Q: What does DFT-HSE06 give for Al_Zr in a stack of (010)-oriented m-ZrO2 between (001)-oriented TiN electrodes with an O excess of 5.5 nm⁻² (interface 1, m-ZrO2 side, 3.4 Å from the electrode's surface plane, site bonded to 7 O, 9.2×10¹³ /cm²) (remark: one site in one model; the defect moves or rebonds away from this site; includes a wider rearrangement of the stack; only its sign was checked against measurements)?
A: The electron Schottky barrier shift (positive if the effective work function rises) is 0.03 eV.

Task: estimate the DFT-HSE06 result for N interstitial in an electrode/dielectric/electrode stack of amorphous HfO2 between TaN(001) (distance to the outermost electrode plane 2.1 Å, interface 1, sheet density 8.0×10¹³ cm⁻²) (remark: one site in one model; only its sign was checked against measurements).
Answer: electron Schottky barrier shift (positive if the effective work function rises) 0.18 eV

Task: estimate the DFT-HSE06 result for interstitial F in an amorphous SiO2 stack with Ru(0001) electrodes on both sides and 1.1 extra O per nm² (3.5 angstrom beneath interface no. 2 within the electrode, 10.5×10¹³ per square centimetre) (remark: one site in one model; run without spin; only its sign was checked against measurements).
Answer: electron Schottky barrier shift (positive if the effective work function rises) -0.01 eV

Q: What does LAK give for a Ru vacancy in a stack of amorphous HfO2 between Ru(0001) electrodes (electrode site coordinated to 12 Ru, 4.2 Å in from interface 1, density per area 10.5×10¹³ cm⁻²) (remark: one site in one model; only its sign was checked against measurements)?
A: The electron Schottky barrier shift (positive if the effective work function rises) is -0.03 eV.

Q: What does DFT-HSE06 give for substitutional H on the O site in the W(001)/orthorhombic Hf0.5Zr0.5O2/W(001) stack (1.9 Å from the outermost electrode layer at interface 1, site with 2 Hf + 1 W nearest neighbours, areal density 7.5×10¹³ cm⁻²) (remark: one site in one model; only its sign was checked against measurements)?
A: The electron Schottky barrier shift (positive if the effective work function rises) is 0.02 eV.

Task: estimate the DFT-r2SCAN result for interstitial O in a stack of monoclinic HfO2(010) between Mo(110) electrodes with 5.6 more O per nm² (distance to the outermost electrode plane 1.5 Å, interface 2, sheet density 9.4×10¹³ cm⁻²) (remark: one site in one model; only its sign was checked against measurements).
Answer: electron Schottky barrier shift (positive if the effective work function rises) 0.02 eV

Task: estimate the DFT-r2SCAN result for interstitial O in a stack of monoclinic HfO2(010) between W(110) electrodes with 5.6 more O per nm² (3.5 angstrom beneath interface no. 1 within the electrode, 9.4×10¹³ per square centimetre) (remark: one site in one model; includes a wider rearrangement of the stack; only its sign was checked against measurements).
Answer: electron Schottky barrier shift (positive if the effective work function rises) 0.00 eV

Task: estimate the LAK result for Ti on Al's site in a stack of amorphous Al2O3 between TiN(001) electrodes with 5.2 more O per nm² (2.2 Å from the outermost electrode layer at interface 1, site with 1 N + 5 O nearest neighbours, areal density 8.6×10¹³ cm⁻²) (remark: one site in one model; only its sign was checked against measurements).
Answer: electron Schottky barrier shift (positive if the effective work function rises) -0.20 eV

Task: estimate the DFT-HSE06 result for vacant O site in a stack of (010)-oriented monoclinic HfO2 between TiN(001) contacts with 7.5×10¹⁴ more O atoms per cm² (interface 2, m-HfO2 side, 4.4 Å from the electrode's surface plane, site bonded to 3 Hf, 9.4×10¹³ /cm²) (remark: one site in one model; only its sign was checked against measurements).
Answer: electron Schottky barrier shift (positive if the effective work function rises) -0.56 eV

Q: What does DFT-r2SCAN give for La occupying one Mo lattice site in an a-SiO2 stack with Mo(110) top and bottom electrodes and excess O at an areal density of 1.8 nm⁻² (1.6 Å from the outermost electrode layer at interface 1, site with 6 Mo + 2 O nearest neighbours, areal density 8.9×10¹³ cm⁻²) (remark: one site in one model; the defect moves or rebonds away from this site; includes a wider rearrangement of the stack; only its sign was checked against measurements)?
A: The electron Schottky barrier shift (positive if the effective work function rises) is -0.59 eV.

Task: estimate the DFT-PBEsol result for interstitial O in a stack of amorphous Al2O3 between Mo(110) electrodes with 6.2 more O per nm² (distance to the outermost electrode plane 1.4 Å, interface 1, sheet density 8.9×10¹³ cm⁻²) (remark: one site in one model; the defect moves or rebonds away from this site; only its sign was checked against measurements).
Answer: electron Schottky barrier shift (positive if the effective work function rises) 0.26 eV

Q: What does DFT-PBEsol give for TaC(001)/m-HfO2(001)/TaC(001) stack with an interstitial F (distance to the outermost electrode plane 2.3 Å, interface 1, sheet density 7.5×10¹³ cm⁻²) (remark: one site in one model; only its sign was checked against measurements)?
A: The electron Schottky barrier shift (positive if the effective work function rises) is 0.16 eV.